crystal; space group; theory; result
Ca4Pu3RuN8; R-3m, #166; r²SCAN; "magnetisation 0.52 T; spin polarisation at Fermi level 100 %"
Cs3B6H12S4Br; P6_3mc, #186; r²SCAN; "electrons per atom (filled shells, Cs 5p) 6.0; band centre from the valence band top (filled shells, Cs 5p) -6.86 eV; electrons per atom (filled shells, B 2p) 2.6; electrons per atom (filled shells, H 1s) 1.0; band centre from the valence band top (filled shells, H 1s) -3.30 eV; electrons per atom (filled shells, S 3p) 4.2"